Simulation summary

When Sr/Zr co-substituted wurtzite AlN with cation-site fractions of 8.33% Sr and 8.33% Zr (stress-free, one quasi-random Al40Sr4Zr4N48 cell) is calculated with r2SCAN meta-GGA (remark: the same calculation in r2SCAN+rVV10 missed its lab check), the εxx^∞ (x ⊥ c) is 4.76 and the high-frequency dielectric constant parallel to the c axis is 4.96.
We ran LC-ωPBE + transition-state theory with a kT/h prefactor on a Si dangling bond (backed by two Si and one Ge, a centre of the Pb family) near the interface of SiO2 on Si0.5Ge0.5(001) with the in-plane lattice parameter of the Si0.5Ge0.5 fixed to that of Si (0.9 Å into the Si0.5Ge0.5 from interface 1, total charge 0, reaction: Si• + H2 → Si-H + H) (remark: one path at one site in one model; the released atom ends up bonded, not free; the reactants have a lower arrangement; the same calculation in HSE06 missed its lab check) and found that its log10 of the ZPE-corrected forward rate constant in s⁻¹ at 125 °C is 2.1 and its log10 of the ZPE-corrected forward rate constant in s⁻¹ at 400 °C is 6.7.
When fcc Al(100) with one adsorbed N atom per cell (128 Å² surface cell) is calculated with r2SCAN meta-GGA, the d(Al–N), mean over bonds between added atoms and substrate is 1.92 Å.
We ran RPA@PBEsol//r²SCAN+rVV10 on HF/fluorinated α-Al2O3(0001) (15.3 bridging F nm⁻²) (coverage 0.73 per nm², intact) (remark: not checked against measurements) and found that its Ead (negative values indicate attraction to the surface) is -0.08 eV.
When a Zn atom (neighbours O at 1.89, 1.94, 1.95 and 1.96 Å; nearest metal Ga at 3.06 Å; 3.94 Å from the defect) at an O vacancy holding one H (charge 0; as H on metal; the missing O was bonded to 3 Ga; nearest metals Ga at 1.7 Å, Ga at 1.9 Å, Ga at 2.1 Å, Zn at 2.6 Å and Zn at 3.4 Å) in amorphous Ga-Zn mixed oxide with a molar Ga-to-Zn ratio of 1:2 is calculated with r2SCAN meta-GGA (remark: not checked against measurements; a learned potential made the glass; it may ionize in a larger cell; the isotropic part lacks core polarization; this form is never the stable one in HSE06), the Fermi contact term a_iso for ⁶⁷Zn is 11.6 MHz, the principal value of A(⁶⁷Zn) with the smallest magnitude is 10.9 MHz, the ⁶⁷Zn hyperfine tensor eigenvalue of second-largest magnitude is 11.0 MHz and the largest-magnitude ⁶⁷Zn A-tensor principal component is 13.0 MHz.
We ran r²SCAN+rVV10 on the reaction Mo(MeCp)(CO)2(NO) → Mo(MeCp)(CO)(NO)* + CO* (Mo(MeCp)(CO)2(NO) = dicarbonyl(methylcyclopentadienyl)(nitrosyl)molybdenum) on clean Pt(111) (1.07 nm² cell) (remark: not checked against measurements; its electronic state is in doubt) and found that its reaction energy with the products still adsorbed and the surface annealed, referenced to the separated reactants is -4.47 eV.
We ran DFT (PBEsol) on an extra H atom at an interstitial site in an amorphous ZrO2 stack between TiN(001) electrodes, O-enriched by 5.2 per nm² (2.0 Å from the electrode's outer plane at interface 1, 8.6×10¹³ per cm²) (remark: one site in one model; its own relaxation would lower it; not checked against measurements) and found that its defect formation energy at the electrode Fermi level, referenced to H2 molecules is -0.29 eV.
When the etch step HBr(g) → Br (on 3 Y) + H (on 1 O) (HBr splitting its H-Br bond, starting over Y and O) on pristine bixbyite Y2O3(111) (1.94 nm² cell) is calculated with r²SCAN+rVV10 (remark: not checked against measurements), the energy change on forming the product from the separated reactants is -3.65 eV.